MnRhAsO (P4/nmm), neutral V_{Rh}, 32-atom cell by r²SCAN → mean outward shift of the defect site's first shell of neighbours -0.155 Å, largest shift of a host atom 0.178 Å
Au5Cu7 (C2/m), neutral V_{Au} (next to 5 Au and 7 Cu), 36-atom cell by r²SCAN → mean outward shift of the defect site's first shell of neighbours -0.060 Å, largest shift of a host atom 0.142 Å
Ca4Sb2S (I-42d), neutral S vacancy, 28-atom cell by r²SCAN → mean outward shift of the defect site's first shell of neighbours 0.091 Å, largest shift of a host atom 0.099 Å
Be2HgZn3Te6 (Cm), neutral V_{Zn} (site 3 of 3), 36-atom cell by r²SCAN → mean outward shift of the defect site's first shell of neighbours -0.117 Å, largest shift of a host atom 0.193 Å
WRuCu2Al6 (Amm2), neutral Ru_{Al} (site 3 of 6), 30-atom cell by r²SCAN → mean outward shift of the defect site's first shell of neighbours -0.007 Å, largest shift of a host atom 0.224 Å
Ca5MgGa2 (Fmmm), neutral Mg vacancy, 32-atom cell by r²SCAN → mean outward shift of the defect site's first shell of neighbours 0.008 Å, largest shift of a host atom 0.122 Å
TaMoCo4Pt2 (Amm2), neutral Pt_{Ta}, 32-atom cell by r²SCAN → mean outward shift of the defect site's first shell of neighbours -0.009 Å, largest shift of a host atom 0.056 Å
Ga4Al4Se7S (P3m1), neutral V_{Ga} (site 4 of 4), 48-atom cell by r²SCAN+D3(BJ) → mean outward shift of the defect site's first shell of neighbours -0.691 Å, largest shift of a host atom 2.312 Å
Ca2Pd7GaP3 (I-4m2), neutral Pd_{P} (4-fold site), 26-atom cell by r²SCAN → mean outward shift of the defect site's first shell of neighbours 0.197 Å, largest shift of a host atom 0.387 Å
LaRhGa3 (I4mm), neutral Ga_{Rh}, 25-atom cell by r²SCAN → mean outward shift of the defect site's first shell of neighbours 0.068 Å, largest shift of a host atom 0.152 Å
WPt6Ni (P4/mmm), neutral V_{W}, 32-atom cell by r²SCAN → mean outward shift of the defect site's first shell of neighbours 0.001 Å, largest shift of a host atom 0.045 Å
Ta5W2VC8 (Cm), neutral C vacancy (next to 3 Ta and 3 W), 48-atom cell by r²SCAN → mean outward shift of the defect site's first shell of neighbours 0.067 Å, largest shift of a host atom 0.124 Å
Hf2Ta2NbC5 (I4/mmm), neutral V_{Ta}, 50-atom cell by r²SCAN → mean outward shift of the defect site's first shell of neighbours 0.087 Å, largest shift of a host atom 0.175 Å
Sc3AgAl3Ge2 (P31m), neutral Al-on-Sc antisite, 27-atom cell by r²SCAN → mean outward shift of the defect site's first shell of neighbours -0.025 Å, largest shift of a host atom 0.428 Å
TiMo3 (Cmmm), neutral Ti_{Mo} (next to 6 Mo and 2 Ti), 36-atom cell by r²SCAN → mean outward shift of the defect site's first shell of neighbours 0.035 Å, largest shift of a host atom 0.075 Å
MgFe2 (Fd-3m), neutral Fe_{Mg}, 24-atom cell by r²SCAN → mean outward shift of the defect site's first shell of neighbours -0.044 Å, largest shift of a host atom 0.059 Å
CaCuAs (I41md), neutral As_{Cu}, 30-atom cell by r²SCAN → mean outward shift of the defect site's first shell of neighbours 0.230 Å, largest shift of a host atom 0.275 Å
ZnTe (R-3m), neutral Zn vacancy, 28-atom cell by r²SCAN+D3(BJ) (remark: doubtful: a label or description may not fit the structure that was computed) → mean outward shift of the defect site's first shell of neighbours -0.128 Å
CaLa2SbN (P4/mmm), neutral V_{N}, 40-atom cell by r²SCAN → mean outward shift of the defect site's first shell of neighbours 0.050 Å, largest shift of a host atom 0.125 Å
Mg4ZrNb3N8 (R-3m), neutral V_{N} (next to 3 Mg, 2 Nb and 1 Zr), 32-atom cell by r²SCAN → mean outward shift of the defect site's first shell of neighbours 0.044 Å, largest shift of a host atom 0.079 Å
Ga7AlN6P2 (Cm), neutral V_{N} (site 2 of 6), 32-atom cell by r²SCAN → mean outward shift of the defect site's first shell of neighbours -0.026 Å, largest shift of a host atom 0.164 Å
Pb2Sn2SSe3 (R-3m), neutral S vacancy, 32-atom cell by r²SCAN → mean outward shift of the defect site's first shell of neighbours -0.072 Å, largest shift of a host atom 0.086 Å
CdSnBi2 (I-42d), neutral V_{Sn}, 32-atom cell by r²SCAN → mean outward shift of the defect site's first shell of neighbours -0.550 Å, largest shift of a host atom 0.560 Å
LaPdMnGe2 (I-4m2), neutral Pd-on-Ge antisite, 25-atom cell by GGA-PBEsol → mean outward shift of the defect site's first shell of neighbours 0.007 Å, largest shift of a host atom 0.170 Å
Mg2RuCoSb2 (C2/c), neutral Ru-on-Sb antisite, 24-atom cell by GGA-PBEsol → mean outward shift of the defect site's first shell of neighbours -0.103 Å, largest shift of a host atom 0.436 Å
Mg5In6Al (Immm), neutral Mg_{In} (next to 1 Al, 4 In and 7 Mg), 36-atom cell by r²SCAN → mean outward shift of the defect site's first shell of neighbours -0.016 Å, largest shift of a host atom 0.108 Å
Ge2Bi2STe4 (R3m), neutral V_{Te} (next to 3 Bi), 36-atom cell by r²SCAN+rVV10 → mean outward shift of the defect site's first shell of neighbours -0.120 Å, largest shift of a host atom 0.223 Å
Pd9GaSn2 (I4mm), neutral V_{Pd} (site 4 of 6), 24-atom cell by r²SCAN → mean outward shift of the defect site's first shell of neighbours -0.073 Å, largest shift of a host atom 0.388 Å
SnPtO4 (P2/m), neutral V_{O} (next to 2 Pt and 1 Sn), 24-atom cell by GGA-PBEsol → mean outward shift of the defect site's first shell of neighbours -0.032 Å, largest shift of a host atom 0.073 Å
Sr8BiSb5 (I-4), neutral V_{Sb} (site 2 of 2), 28-atom cell by r²SCAN → mean outward shift of the defect site's first shell of neighbours 0.231 Å, largest shift of a host atom 0.318 Å
Sr3Ag2Zn2P4 (P-3m1), neutral P vacancy (4-fold site), 33-atom cell by GGA-PBEsol → mean outward shift of the defect site's first shell of neighbours -0.063 Å, largest shift of a host atom 0.557 Å
BaIn2O4 (Fd-3m), neutral Ba vacancy, 28-atom cell by r²SCAN → mean outward shift of the defect site's first shell of neighbours 0.028 Å, largest shift of a host atom 0.112 Å